Simulation summary

O substituting for C in TaNbCN (space group P3m1) (1 in 9) was studied in GGA-PBEsol, where its a-axis lattice constant equals 2.969 Å, its c-axis lattice parameter equals 5.713 Å, its average bond length at the dopant site (6 nearest neighbors) equals 2.252 Å and its relative change in mean atomic volume equals -0.304 %.